Computed values

Calculations on VZrS4 (space group C2/m, #12) with r2SCAN+rVV10 yield a reflectance (450 nm) of 31 %, a reflectance (550 nm) of 36 %, a reflectance (633 nm) of 35 % and a reflectance (650 nm) of 35 %. Calculations on NiHfBC (space group P4/nmm, #129) with r2SCAN meta-GGA yield a reflectance (450 nm) of 45 %, a reflectance (550 nm) of 47 %, a reflectance (633 nm) of 53 % and a reflectance (650 nm) of 54 %.